Calculated properties

| formula | symmetry | case | method | mean density of states in a window of roughly ±0.2 eV centred on E_F [states/eV per atom] |
|---|---|---|---|---|
| Ni2CuSn4(10-11) | R-3m, No. 166 | 3.6 Å film | DFT (PBEsol) | 0.715 |
| TaWS3Te | Cm, No. 8 | - | r2SCAN+D3(BJ) | 0.483 |